Simulation summary

formula & symmetry & system & theory & result \\
\hline
Ti2CrCN2 & Immm & - & DFT (r2SCAN) & net magnetization 0.40 μB per atom \\
La2AuSi2 & C2/m & - & PET-OMAD-S (machine-learned potential) & bulk modulus 68 GPa \\
RbCuZnS2 & Cmme & - & DFT-PBEsol & E_form -0.77 eV atom⁻¹ \\
Sn3Si13 & Cm & neutral missing Si atom (v_Si) (site 13 of 13), 48-atom supercell & hybrid DFT (HSE06) & calculated HOMO-LUMO gap 0.000 eV \\